First-principles data

Compound  Symmetry  System  measured  Functional  Result
Na2Pt2Ge  Immm  -  -  r²SCAN  net spin moment 0.00 μB per atom
O₇W₄  Fd-3m, no. 227  -  -  r2SCAN+U  theoretical lowest direct bandgap 1.28 eV
CuK₂S₂Se₂V  C2, no. 5  -  -  r²SCAN  theoretical E_g 1.13 eV
Cl₄HgK₂  Cmmm, no. 65  -  -  r²SCAN  high-frequency dielectric constant ε_∞ (r2SCAN) 2.55
Ba2SnO2S2  I4/mmm  -  -  HSE  theoretical lowest direct bandgap 1.86 eV
Mg₃P₂  P-3m1, no. 164  -  -  an independent-particle absorption spectrum (r2SCAN, shifted to G0W0's gap)  theoretical absorption onset relative to the band gap 1.01 eV; birefringence Δn at 589 nm 0.149; n at 589 nm 3.00
AlLiSiTe₄  Pm, no. 6  temperature: 300  -  Boltzmann equation in PET-MAD, on a structure that the potential relaxed and DFT didn't  MLIP-BTE ⟨κ_lat⟩ at 300 K 6.14 W/(m·K); maximum directional lattice thermal conductivity κ_lat at T = 300 K (BTE with MLIP force constants) 10.50 W/(m·K); LTC in the most thermally resistive direction at 300 K from the phonon Boltzmann equation with MLIP force constants 1.56 W/(m·K); κ_L anisotropy (max/min) at 300 K from the phonon BTE with an ML potential 6.73; direction-averaged LTC in the isotopically pure limit at 300 K (MLP-based phonon BTE) 6.42 W/(m·K); average phonon linewidth as a percentage of frequency at 300 K from a BTE calculation with a machine learning potential (MLP) 1.00 %
Ge3SiTe6  P1  -  -  r2SCAN+rVV10  modulus of elasticity in shear 10 GPa; elastic modulus 25 GPa
wurtzite CdSe  P63mc  -  band gap = 1.7 eV (bulk)  HSE  theoretical E_g 1.53 eV
SiTeZr  P4/nmm, no. 129  -  -  r2SCAN+D4  E_f -0.91 eV/atom
Cs₂HgSiTe₄  C2/c, no. 15  -  -  DD-r2SCANH with spin-orbit coupling  difference between the lowest direct and fundamental band gaps (E_dir − E_g) in DD-r2SCANH 0.00 eV
NV₃Zn₂  P4₁32, no. 213  -  -  r²SCAN  modulus of elasticity in shear 136 GPa; elastic modulus 336 GPa